First-principles data

Compound; Symmetry; System; Theory; Remark; Substitution energy [eV]
Co3NiSi8; Pm-3m, no. 221; Cu_Ni, on 1 of 4 sublattice sites; PBE; doubtful; 1.31
GaAlO3; Cm, no. 8; Cd_Ga (4-fold site), on 1 of 6 sublattice sites; AM05; doubtful: it includes the strain energy of another functional's geometry; 4.94
In2AlAs3; I-4m2, no. 119; Ga_Al, on 1 of 5 sublattice sites; PBE; -; 0.29
paraelectric SbSI; -; Sn_Sb, on 1 of 8 sublattice sites; SevenNet-l3i5+D3(BJ) (machine-learned potential); -; -0.17
PtNiAl2; I4/mmm, no. 139; Au_Pt, on 1 of 8 sublattice sites; r²SCAN; -; 1.64
WMoS3Te; P3m1, no. 156; Se_S (site 5 of 6), on 1 of 18 sublattice sites; optB88-vdW; doubtful: it includes the strain energy of another functional's geometry; 0.49
LiAgGa2Te4; I-4, no. 82; K_Ag, on 1 of 4 sublattice sites; PBEsol; -; -0.46
Al2PAs; P-4m2, no. 115; Ge_As, on 1 of 8 sublattice sites; PBE+D3(BJ); doubtful: it includes the strain energy of another functional's geometry; 1.98
K2CdSe2O6; R-3m, no. 166; Bi_Se, on 1 of 8 sublattice sites; r²SCAN; -; 2.22
BaN2; C2/c, no. 15; C_N, on 1 of 16 sublattice sites; LDA; doubtful: it includes the strain energy of another functional's geometry; 1.33
CoNiSi4; R-3m, no. 166; Ge_Si (10-fold site), on 1 of 16 sublattice sites; PET-OMAD-S (machine-learned potential); -; 0.67
Cd2TeSe; P-4m2, no. 115; In_Cd, on 1 of 16 sublattice sites; PBE; doubtful; 0.62
Ti6Ir7Al16; Fm-3m, no. 225; Nb_Ti, on 1 of 6 sublattice sites; optB86b-vdW; doubtful: it includes the strain energy of another functional's geometry; 0.00
Ge2Si5; Imm2; As substituting for Ge (site 4 of 4), 1 in 8; PBEsol; -; 0.39
Nb2WCN2; Amm2, no. 38; Bi_Nb (next to 2 C and 4 N), on 1 of 10 sublattice sites; r2SCAN+SOC; doubtful: it includes the strain energy of another functional's geometry; 7.29
lautite (CuAsS); -; Co_Cu, on 1 of 8 sublattice sites; MACE-MPA-0 (machine-learned potential); -; 0.40
PtCuAl2; P4mm, no. 99; Ni_Pt, on 1 of 8 sublattice sites; PBEsol; -; 0.60
cubic antiperovskite Li3OCl; -; F_O, on 1 of 8 sublattice sites; SevenNet-0 (machine-learned potential); -; -1.52
Ba2SnO4; Pbam, no. 55; Ga_Sn, on 1 of 4 sublattice sites; PBE; -; 0.88
GeSi3O8; P2/m, no. 10; B_Si (site 1 of 2), on 1 of 12 sublattice sites; PET-OMat-S (machine-learned potential); -; 4.84
orthorhombic GeS; Pnma, no. 62; P_S, on 1 of 16 sublattice sites; r2SCAN+rVV10; -; 1.64
TiNbCN; R3m, no. 160; Zr_Ti, on 1 of 7 sublattice sites; PBEsol; -; 0.24
V6Ni16Si7; Fm-3m, no. 225; Ge_Si (site 2 of 2), on 1 of 7 sublattice sites; optB86b-vdW; doubtful: it includes the strain energy of another functional's geometry; 1.11
MgCuAs; P4/nmm; Be substituting for Cu, 1 in 8; LDA; doubtful: it includes the strain energy of another functional's geometry; 0.81
CuPt-type InAlP2; -; Sn_In, on 1 of 7 sublattice sites; revPBE; doubtful: it includes the strain energy of another functional's geometry; 1.21
TaSiC2; P-4m2, no. 115; P_C, on 1 of 16 sublattice sites; r²SCAN; doubtful: it includes the strain energy of another functional's geometry; -0.31
Hf3TiN4; Pmmm, no. 47; W_Hf (site 1 of 2), on 1 of 12 sublattice sites; MACE-MPA-0 (machine-learned potential); -; 3.23
Si2GeSn; R3m, no. 160; Ga_Sn, on 1 of 7 sublattice sites; PET-OMAD-S (machine-learned potential); -; -0.22
rhombohedral GeTe; -; Sb_Ge, on 1 of 16 sublattice sites; LDA; doubtful: it includes the strain energy of another functional's geometry; 0.37
LaVGe3; P63/mmc, no. 194; K_La, on 1 of 6 sublattice sites; PBEsol; -; 2.67
Si5C2Ge3; Cm, no. 8; Sb_Ge (site 2 of 3), on 1 of 9 sublattice sites; PET-MAD-S 1.6 (machine-learned potential); -; 1.30
MoRu; P-6m2, no. 187; Cu_Ru, on 1 of 18 sublattice sites; PET-OMat-S (machine-learned potential); -; 0.59